With vdW-DF-cx, we obtain for CrSeTe (P3m1) a net magnetic moment μ of 0.79 μB/atom.

With optB86b-vdW, we obtain for the CoMn (110) surface (Pm3̄m) (7.9 Å slab) a net magnetic moment μ of 1.93 μB/atom.

With LAK, we obtain for the orthorhombic MnCaO₃ (100) surface (7.9 Å slab) (remark: not the ground state) a net magnetic moment μ of 0.60 μB/atom.

Calculations on the NiCoB (010) surface (Ima2) (5.0 Å slab) with PBE yield a net magnetic moment μ of 0.27 μB/atom.